[DFT (r2SCAN)] amorphous oxide with a metal composition of In:Ga:Zn = 10:1:1, In atom (bonded to 5 O; to 6 O without the defect; 3.01 Å from the defect) at interstitial H (charge -1; as a hydroxyl; nearest metals In at 2.5 Å, In at 2.6 Å, In at 2.7 Å, In at 2.7 Å and In at 3.0 Å) (remark: such values missed their lab check, which had only other elements; a learned potential made the glass; it may ionize in a larger cell; metals trap two of the electrons, and in HSE06 such forms are almost never as stable as charge +1; includes a lasting rearrangement of the glass): quadrupole coupling C_Q of ¹¹⁵In = -92 MHz, field-gradient asymmetry η = 0.67
[transition-state theory with Eckart tunneling on r2SCAN-D4//ωB97X-D3(BJ)] oxidative addition Co(CH2CHCH2)(CO)2(g) + CH4(g) → CoH(CH2CHCH2)(CH3)(CO)2(g) (remark: the same calculation in ωB97M-V missed its lab check on rates; may be far slower at low pressure): log10 of the rate constant in cm³ molecule⁻¹ s⁻¹ (100 °C, high-pressure limit) = -28.8, log10 of the rate constant in cm³ molecule⁻¹ s⁻¹ (200 °C, high-pressure limit) = -25.5, log10 of the rate constant in cm³ molecule⁻¹ s⁻¹ (300 °C, high-pressure limit) = -23.3, log10 of the rate constant in cm³ molecule⁻¹ s⁻¹ (400 °C, high-pressure limit) = -21.7
[HSE06 ΔSCF on r2SCAN+rVV10 geometries] fluorinated monoclinic HfO2(-111) with a surface F density of 18.3 × 10¹⁴ cm⁻², surface Hf atom (bonded to 3 O and 4 F, and to O of the adsorbate; 2.1 Å below the adsorbate-free surface's top heavy atom) beside intact adsorbed acetone, areal coverage of 0.76 per square nanometer (remark: its lab check passed, but had no case like this; the surface is metastable, as it has a lower form; its calibration, in a metal, may not carry over; a bond of the surface opens; less sure for a transition metal in a compound): core-level Hf 4f7/2 binding energy (from the vacuum level of the adsorbate-free surface, calibrated to one measured line) = 24.93 eV
[HSE06 on r2SCAN geometries] amorphous GaZnO_x (Ga/Zn = 1/2), Zn atom (with a share of the trapped electrons; neighbours O at 1.89, 2.03 and 2.28 Å; nearest metal Zn at 2.47 Å; 3.88 Å from the defect) at interstitial H (charge -1; as a hydroxyl; nearest metals Zn at 2.4 Å, Zn at 2.4 Å, Zn at 2.7 Å, Zn at 2.9 Å and Ga at 3.3 Å) (remark: such values missed their lab check; a learned potential made the glass; metals trap two of the electrons, and in HSE06 such forms are almost never as stable as charge +1; includes a lasting rearrangement of the glass): quadrupole coupling C_Q of ⁶⁷Zn = 34.1 MHz, field-gradient asymmetry η = 0.62
[r2SCAN molecular dynamics] GaN(0001) with 75% of a monolayer of Cl, counted per top Ga atom, one impact of a neutral 35 eV Ar atom, θ = 0°, impact point 0.1 Å from the topmost atom, Cl, trajectory 0.13 Å from Cl sitting 2.1 Å above the top and 0.40 Å from top-level Ga, T = 0 K, depth measured downward from the host's top atom, negative above it (remark: one trajectory, not a mean): distance from the projectile to its nearest atom (at 1 fs) = 3.67 Å, distance from the projectile to its nearest atom (at 6 fs) = 3.02 Å, distance from the projectile to its nearest atom (at 11 fs) = 2.38 Å, distance from the projectile to its nearest atom (at 16.3 fs) = 1.78 Å, distance from the projectile to its nearest atom (at 21.5 fs) = 1.48 Å, distance from the projectile to its nearest atom (at 26.1 fs) = 1.67 Å
[r2SCAN on HSE06 geometries] hafnon (HfSiO4), Al dopant on a Si site neighboring a F dopant on an O site, charge state +1, total spin 1/2, approximate point group C1: net spin on all the Al atoms = -0.01 electrons, net spin on all the F atoms = 0.00 electrons, net spin on all the Hf atoms = -0.03 electrons, net spin on all the O atoms = 1.04 electrons, net spin on all the Si atoms = -0.01 electrons
[LAK on r2SCAN geometries] amorphous In-Ga-Zn oxide (In:Ga:Zn = 1:1:4), O atom (bonded to 1 In and 3 Zn; 2.75 Å from the defect) at an O vacancy holding one H (charge +1; as H on metal; the missing O was bonded to 1 In and 3 Zn; nearest metals Zn at 1.8 Å, Zn at 1.8 Å, Zn at 2.0 Å, In at 2.4 Å and Ga at 3.6 Å) (remark: such values missed their lab check; a learned potential made the glass): quadrupole coupling C_Q of ¹⁷O = 3.71 MHz
[G0W0@ωB97X-D3(BJ)//ωB97X-D3(BJ)] gaseous IrFCl2, name: dichlorofluoroiridium (remark: not checked against measurements): binding energy of occupied level 1 (counted from the highest, with levels of like energy grouped) = 9.9 eV, binding energy of occupied level 2 (counted from the highest, with levels of like energy grouped) = 10.2 eV, binding energy of occupied level 3 (counted from the highest, with levels of like energy grouped) = 10.5 eV, binding energy of occupied level 4 (counted from the highest, with levels of like energy grouped) = 10.6 eV, binding energy of occupied level 5 (counted from the highest, with levels of like energy grouped) = 10.9 eV, binding energy of occupied level 6 (counted from the highest, with levels of like energy grouped) = 10.9 eV
[r2SCAN molecular dynamics] AlF3, lattice Al atom given an initial recoil energy, 176-atom α-AlF3 supercell at 0 K, 6-fold F-coordinated recoil atom, v ∥ [1 -0.14 -0.86 -0.18], 22° to the nearest bond, b = 0.5 Å for the F atom 4.1 Å ahead: farthest excursion of the struck atom (after a recoil of 42.8 eV) = 4.10 Å, farthest excursion of the struck atom (after a recoil of 51.4 eV) = 4.37 Å, farthest excursion of the struck atom (after a recoil of 56.3 eV) = 4.45 Å, farthest excursion of the struck atom (after a recoil of 61.6 eV) = 4.53 Å
[DFT (r2SCAN)] amorphous oxide with a metal composition of In:Ga:Zn = 5:1:3, O atom (bonded to 2 In and 2 Zn; 2.71 Å from the defect) at an O vacancy holding two H (charge +2; as one H on metal and a hydroxyl; the missing O was bonded to 2 In, 1 Ga and 1 Zn; nearest metals In at 2.2 Å, Zn at 2.2 Å, In at 2.3 Å, Ga at 2.3 Å and In at 3.4 Å) (remark: such values missed their lab check; a learned potential made the glass): quadrupole coupling C_Q of ¹⁷O = -2.52 MHz, field-gradient asymmetry η = 0.75
[ωB97X-D3(BJ)] gaseous ZrH(iPr)3⁻, doublet, rearranged, anion of: hydridotriisopropylzirconium: Hirshfeld charge on the Zr atom = 0.31 e, Hirshfeld spin population on the Zr atom = 0.75
[r2SCAN+rVV10] H-passivated Si(100)-2×1 surface made up of H–Si–Si–H dimers, gain peak (mostly the C-O stretch of O bonded to C and Ir) in the infrared difference spectrum (after less before, reacting groups only, field normal to the surface, 20 cm-1 line width) of the step Si-H* + Ir(acac)3 → Si-Ir(acac)2* + Hacac, computational cell 1.2 nm² in area (remark: not checked against measurements; the product may have lower forms): infrared intensity gained (per cell, as that of one line of the same height) = 32 km/mol
[HSE06 on r2SCAN geometries] amorphous oxide with a metal composition of In:Ga:Zn = 2:1:2, Zn atom (bonded to 4 O; 2.49 Å from the defect) at interstitial H (charge +1; as a hydroxyl; nearest metals Zn at 2.5 Å, Ga at 2.5 Å, Zn at 2.5 Å, In at 2.7 Å and In at 2.7 Å) (remark: such values missed their lab check; a learned potential made the glass; includes a lasting rearrangement of the glass): quadrupole coupling C_Q of ⁶⁷Zn = 24.2 MHz
[PBEsol on r2SCAN+rVV10 geometries] a free-standing (110) film of 10 cation layers cut from rock salt (Fm-3m) AlN, 2×2 cell, with 2 H2O taken up on each face per 46 Å² cell (remark: not checked against measurements; sensitive to the arrangement of H): magnitude of the difference between its faces' vacuum levels = 0.00 eV
[DFT (r2SCAN)] GaP, Cl dopant on a P site, total spin moment of 1 μB in the +1 charge state and 0 μB in the 0 charge state (remark: one charge is never the lowest (negative U); one vibration describes it poorly; from an extrapolated curve; such barriers missed their lab check, and real ones can be far lower): classical capture barrier from the configuration-coordinate curves (hole capture at charge 0) = 0.01 eV
[PBEsol at r2SCAN's lattice] cubic Y2O3 [Ia-3], Si on Y's site next to Si on Y's site, charge +2, C1 symmetry: mean distance from Si to 4 O neighbours (for the other of the defect's two Si) = 1.696 Å, mean distance from Si to 4 O neighbours (for one of the defect's two Si) = 1.695 Å